Computed values

HSE06 gives an O vacancy with added F near the interface of Al2O3 on cation-terminated In0.5Ga0.5As(001) (0.1 Å into the In0.5Ga0.5As from interface 1, the upper cation-terminated (001) face of In0.5Ga0.5As against Al2O3) (remark: one site in one model) a net spin moment of the cell at charge -1 of 0.00 Bohr magnetons, a d(F–Al), shortest bond of the F atom, q = -1 of 1.730 angstrom and an IAO charge on the fluorine atom (q = -1) of -0.55 e.
HSE06 gives an O vacancy with added H near the interface of monoclinic HfO2(001) on amorphous SiO2 (at a depth of 0.8 Å in monoclinic HfO2 from interface 2) (remark: one site in one model; the passivant doesn't stay bonded at the defect) a net spin moment of the cell at charge +2 of 1 Bohr magnetons, a d(H–O), shortest bond of the H atom, q = +2 of 0.971 angstrom, an IAO charge on the hydrogen atom (q = +2) of 0.40 e and a highest Hirshfeld atomic spin density, on Hf, q = +2 of 0.52 Bohr magnetons.
HSE06 predicts that Ge on Si's site near the interface of HfO2/SiO2 on Si(001) (2.5 Å into the amorphous SiO2 from interface 2, the first interface of SiO2 with HfO2, at a site bonded to 4 O) (remark: one site in one model) has a net spin moment of the cell at charge 0 of 0.00 Bohr magnetons, a d(Ge–O), shortest bond of the Ge atom, q = 0 of 1.714 angstrom and an IAO charge on the germanium atom (q = 0) of 1.71 e.
HSE06 gives the V_O + 2H defect close to the β-Ga2O3(-201)/amorphous Al2O3 interface (in the amorphous Al2O3, 0.7 Å away from interface 2) (remark: one site in one model; the passivant doesn't stay bonded at the defect; its depth differs with its charge) a net spin moment of the cell at charge +4 of 0.00 Bohr magnetons.
HSE06 predicts that an O-vacancy–F complex near the SiO2/Si0.75Ge0.25(110) interface (Si0.75Ge0.25 strained to Si) (in the amorphous SiO2, 0.3 Å away from interface 1) (remark: one site in one model) has a net spin moment of the cell at charge -1 of 0.00 Bohr magnetons, a d(F–Si), shortest bond of the F atom, q = -1 of 1.667 angstrom and an IAO charge on the fluorine atom (q = -1) of -0.59 e.
HSE06 predicts that interstitial O near the interface of SiO2 on Si(001) (0.4 Å into the Si from interface 1, bonded to 2 Si at charge +2, bonded to 2 Si at charge -2) (remark: one site in one model; the defect moves or rebonds away from this site) has a net spin moment of the cell at charge 0 of 0.00 Bohr magnetons, a d(O–Si), shortest bond of the O atom, q = 0 of 1.617 angstrom and an IAO charge on the oxygen atom (q = 0) of -0.89 e.
HSE06 gives an H interstitial near where Al2O3 meets the (0001) face of Al0.25Ga0.75N (z = 4.6 Å into the a-Al2O3 from interface 2, Al0.25Ga0.75N N face (000-1) against amorphous Al2O3, coordination 1 O (q = +1) and 2 Al (q = -1)) (remark: one site in one model) a net spin moment of the cell at charge 0 of 1 Bohr magnetons, an IAO charge on the hydrogen atom (q = 0) of 0.07 e and a highest Hirshfeld atomic spin density, on H, q = 0 of 0.48 Bohr magnetons.
HSE06 gives a •In≡As2O dangling bond with an added H, near the Al2O3/InAs(001) interface with In termination (interface 2: InAs(001)/Al2O3, lower InAs face, cation termination, 0.5 Å into InAs) (remark: one site in one model) a net spin moment of the cell at charge 0 of 0.00 Bohr magnetons.